Computed values

Formula, Case, Theory, Remark, "Transition-state level, with the zero of energy at the separated reactants [eV]", Reaction barrier from the adsorbed state [eV]
bare TiN(100), "reaction [C2H5S2]* + Ru(tmm)(CO)3 → [C2H5S2]Ru(tmm)(CO)2* + CO (Ru(tmm)(CO)3 = tricarbonyl(trimethylenemethane)ruthenium) at a full inhibitor layer of 1,2-ethanedithiol (bound by ethanedithiol → C2H5S2* + ½ H2; 3.4 per nm²), 1.78 nm² cell", rev-vdW-DF2//r²SCAN+rVV10, not checked against measurements; an unconfirmed saddle; its electronic state is in doubt; the reference layer relaxed to a lower form, 1.23, 1.61